With PBE, we obtain for Bi2 Br1 Cl5 [P2_1/m] a crystal density of 3.33 g/cm^3, a decomposition energy (negative if stable) of 39 meV atom⁻¹ and a cohesive energy of the solid of 2.65 eV/atom.

Calculations on Hf3 Ni2 Pt1 Sn3 [Imm2] with r²SCAN yield a crystal density of 11.32 g/cm^3, a decomposition energy (negative if stable) of 15 meV atom⁻¹ and a cohesive energy of the solid of 5.67 eV/atom.

With r²SCAN, we obtain for C1 Co3 Y1 [Pm-3m] a crystal density of 7.46 g/cm^3, a decomposition energy (negative if stable) of 188 meV atom⁻¹, a cohesive energy of the solid of 5.22 eV/atom and a density of states at the Fermi level of 0.40 per eV per atom.

With r²SCAN+U, we obtain for Co2 Fe1 O12 Sb3 [P2_12_12] a crystal density of 6.23 g/cm^3 and a decomposition energy (negative if stable) of 49 meV atom⁻¹.

With PBE, we obtain for Au2 Br2 Cd5 I10 [C2] a crystal density of 2.58 g/cm^3, a decomposition energy (negative if stable) of 10 meV atom⁻¹ and a cohesive energy of the solid of 1.89 eV/atom.

With r²SCAN, we obtain for Au1 Ga1 La1 [Imm2] a crystal density of 9.67 g/cm^3, a decomposition energy (negative if stable) of -35 meV atom⁻¹, a cohesive energy of the solid of 4.30 eV/atom and a density of states at the Fermi level of 0.42 per eV per atom.

With r²SCAN, we obtain for Hf1 N2 Ti1 [P4/nmm] a crystal density of 9.86 g/cm^3, a cohesive energy of the solid of 7.05 eV/atom and a density of states at the Fermi level of 0.38 per eV per atom.

Calculations on europium disilicide (EuSi2) [P6/mmm] with r²SCAN yield a crystal density of 5.65 g/cm^3, a decomposition energy (negative if stable) of 42 meV atom⁻¹, a cohesive energy of the solid of 4.37 eV/atom and a density of states at the Fermi level of 0.49 per eV per atom. As measured, EuSi2 (I41/amd) has a density of 5.5 g/cm³.